methylated amorphous SiO$_2$ with 2.8 Si-CH$_3$/nm² and 1.4 OH/nm² (model of SiOCH), (benzene)(1,3-cyclohexadiene)ruthenium adsorbed, 1.45 nm² supercell, gas pressure 10 Pa by transition-state theory on ωB97M-V//r²SCAN+rVV10 (remark: not checked against measurements; one patch of a glass that a learned potential made; the slab may have a lower form) => log10 θ$_{eq}$ of the intact molecule at 250 °C, neglecting reactions -6.3